First-principles data

ωB97M-V//ωB97X-D3(BJ) gives gaseous Mo(CO)(N2) (name: carbonyl(dinitrogen)molybdenum) (remark: a ground state's spin is unsure; spin-contaminated) a change in the anion's energy on relaxing from the neutral's geometry of -0.15 eV.